## Bi₇Nb₃O₁₈ (P1, #1)
r2SCAN results
nearest neighbours (Nb–O): 1.83 Å
nearest neighbours (Bi–O): 2.05 Å

## Ca₄Mn₂O₇ (Cmce, #64)
r2SCAN+U results
nearest neighbours (Mn–O): 1.83 Å
nearest neighbours (Ca–O): 2.27 Å

## rutile-type manganous fluoride
r2SCAN+U results
nearest neighbours (Mn–F): 2.11 Å

## CaAuP (P63/mmc)
r2SCAN results
nearest neighbours (Au–P): 2.46 Å
nearest neighbours (Ca–Au): 3.16 Å

## Ag₂VF₈ (C2/m, #12)
r2SCAN+rVV10 results
nearest neighbours (V–F): 1.77 Å
nearest neighbours (Ag–F): 2.20 Å

## CaFe2O4-type BaGd₂O₄
r2SCAN results
nearest neighbours (Gd–O): 2.28 Å
nearest neighbours (Ba–O): 2.73 Å

## Bi3PdO7 (C2221)
r2SCAN results
nearest neighbours (Pd–O): 2.00 Å
nearest neighbours (Bi–O): 2.23 Å

## Ni₅GaSe₂ (I4/mmm, #139)
r2SCAN+rVV10 results
nearest neighbours (Ni–Se): 2.31 Å
nearest neighbours (Ni–Ga): 2.50 Å
nearest neighbours (Ni–Ni): 2.50 Å

## orthorhombic Bi₂MoO₆
r2SCAN results
nearest neighbours (Mo–O): 1.76 Å
nearest neighbours (Bi–O): 2.18 Å

## LaAu3F12 (R-3c)
r2SCAN results
nearest neighbours (Au–F): 1.91 Å
nearest neighbours (La–F): 2.43 Å

## ZnPt₃O₆ (Cmmm, #65)
r2SCAN results
nearest neighbours (Pt–O): 1.97 Å
nearest neighbours (Zn–O): 2.17 Å

## SrRuO3 (C2221)
r2SCAN results
nearest neighbours (Ru–O): 1.96 Å
nearest neighbours (Sr–O): 2.48 Å

## Ti₂Te₃ (P2₁/m, #11)
r2SCAN+rVV10 results
nearest neighbours (Ti–Te): 2.69 Å

## Rh₇Bi₄S₄ (C2/m, #12)
r2SCAN results
nearest neighbours (Rh–S): 2.32 Å
nearest neighbours (Rh–Bi): 2.65 Å

## Ca2MnWO6 (P21/c)
r2SCAN+U results
nearest neighbours (W–O): 1.92 Å
nearest neighbours (Mn–O): 2.16 Å
nearest neighbours (Ca–O): 2.31 Å

## columbite copper(II) niobate
r2SCAN results
nearest neighbours (Nb–O): 1.79 Å
nearest neighbours (Cu–O): 1.94 Å

## Sc₅Se₆ (C2/m, #12)
r2SCAN results
nearest neighbours (Sc–Se): 2.69 Å

## ordered Mg₀.₅Zn₀.₅Se (I4̄2d, #122)
r2SCAN+rVV10 results
nearest neighbours (Zn–Se): 2.45 Å
nearest neighbours (Mg–Se): 2.56 Å

## Tl₂PuBrCl₄ (R3̄m, #166)
r2SCAN+rVV10 results
nearest neighbours (Pu–Cl): 2.71 Å
nearest neighbours (Tl–Cl): 3.17 Å
nearest neighbours (Tl–Br): 3.32 Å

## ordered Bi₂Te₁.₅Se₁.₅ (Cm, #8)
r2SCAN+rVV10 results
nearest neighbours (Bi–Se): 2.85 Å
nearest neighbours (Bi–Te): 3.03 Å

## SrTcBr₆ (C2/m, #12)
r2SCAN+rVV10 results
nearest neighbours (Tc–Br): 2.49 Å
nearest neighbours (Sr–Br): 3.03 Å

## Ga2Se5 (C2/m)
r2SCAN+rVV10 results
nearest neighbours (Ga–Se): 2.34 Å
nearest neighbours (Se–Se): 2.67 Å

## MnP-type NiSi (Pnma)
r2SCAN results
nearest neighbours (Ni–Si): 2.26 Å

## caesium tetrafluoroberyllate (P2₁/c, #14)
r2SCAN results
nearest neighbours (Be–F): 1.55 Å
nearest neighbours (Cs–F): 2.92 Å